Calculated properties

(-111)-oriented monoclinic HfO2 after surface hydroxylation (2.3 × 10¹⁴ terminal and 2.3 × 10¹⁴ bridging OH groups/cm²), Hf atom (in Cl3Hf; bonded to 3 Cl, and to 3 O of the surface) of the adsorbed product of the step O-H* + HfCl4 → O-HfCl3* + HCl, coverage = 0.76/nm2 by r²SCAN+rVV10 (remark: the product may have lower forms) → shortest bond length Hf-Cl 2.35 Å, longest bond length Hf-Cl 2.58 Å, shortest bond length Hf-O (to the surface) 2.00 Å, longest bond length Hf-O (to the surface) 2.22 Å, height above the adsorbate-free surface's top heavy atom 0.6 Å